* As2FeAlO6 (C2/m): PBEsol volumetric mass density 5.094 g cm⁻³, mean distance to the closest neighbouring atom 1.853 Å, cell length a 5.659 Å, cell length b 5.155 Å, lattice parameter c 7.345 Å, conventional-cell β 90.03 °
* B3As2Sb (Imm2), at the lattice parameters of B3P2Sb: PBE bulk modulus B 189 GPa
* 1T-HfS2 (P-3m1), -3% biaxial strain in the (0001) plane: LDA total energy per atom referenced to zero strain 22.20 meV atom⁻¹, average in-plane normal stress (+ tensile, − compressive) -6.058 GPa
* Zn2SmNd (Fm-3m): PBEsol volumetric mass density 7.501 g cm⁻³, mean distance to the closest neighbouring atom 3.127 Å, cell length a 7.222 Å, average Zn-site bond length (8 nearest neighbors) 3.127 Å